SrRh3O6 (C2/m) by DFT-r2SCAN (remark: the magnetic order is undecided) -> max. atomic moment 0.18 μB, net magnetization 0.08 T, Fermi-level spin polarization magnitude 68 %, lowest energy among non-FM spin configurations, referenced to FM 0.0 meV per magnetic atom